| crystal | symmetry | system | theory | average O–B bond length over 2 bonds to the defect O [Å] | ⟨d(N–N)⟩ over 2 N neighbors of the defect N [Å] |
|---|---|---|---|---|---|
| h-boron nitride | P63/mmc | O_{N}-N_{B} complex, expt. lattice, q = 0, sym. Cs | PBEsol | 1.384 | 1.394 |